Computed values

TiPd4Zn3 (Pmma)
functional: DFT (r2SCAN)
permittivity at 633 nm (ε1): 2.7
permittivity at 633 nm (ε2): 24

Mn2Co6C (Fm-3m)
functional: DFT (r2SCAN)
permittivity at 633 nm (ε1): 5.5
permittivity at 633 nm (ε2): 20

Ba3Lu2O7 (I4/mmm)
functional: DFT (r2SCAN)
permittivity at 633 nm (ε1): -0.73
permittivity at 633 nm (ε2): 1.1

Ca2MgPd4Sn3 (P-4m2)
functional: DFT (r2SCAN)
permittivity at 633 nm (ε1): -10
permittivity at 633 nm (ε2): 8.5